Computed values

| compound | system | method | remark | result |
|---|---|---|---|---|
| clean W(100) | one impact of a neutral 25 eV He atom, incident along the normal, on a line that passes 0.70 Å from W at the top and 1.57 Å from W 1.5 Å below the top, slab at 0 K, depths below the host's highest atom, negative above it | r²SCAN molecular dynamics | one trajectory, not a mean | nearest-neighbor distance d_NN of the projectile at 10.8 fs 1.45 Å; nearest-neighbor distance d_NN of the projectile at 12.8 fs 2.06 Å; nearest-neighbor distance d_NN of the projectile at 18.9 fs 1.80 Å; nearest-neighbor distance d_NN of the projectile at 25 fs 1.54 Å; nearest-neighbor distance d_NN of the projectile at 31.4 fs 2.06 Å; nearest-neighbor distance d_NN of the projectile at 37.2 fs 3.93 Å |
| Si(100)-2×1 fully covered by F-Si-Si-F dimers | one impact of a neutral 35 eV Ar atom, incident along the normal, on a line that passes 1.31 Å from Si 2.5 Å below the top and 0.63 Å from Si 3.9 Å below the top, slab at 0 K, depths below the host's highest atom, negative above it | r²SCAN molecular dynamics | one trajectory, not a mean | nearest-neighbor distance d_NN of the projectile at 31.4 fs 2.66 Å; nearest-neighbor distance d_NN of the projectile at 36.7 fs 2.27 Å; nearest-neighbor distance d_NN of the projectile at 59.6 fs 1.61 Å; nearest-neighbor distance d_NN of the projectile at 69.5 fs 2.08 Å; nearest-neighbor distance d_NN of the projectile at 237.8 fs 2.80 Å; nearest-neighbor distance d_NN of the projectile at 360.8 fs 2.70 Å |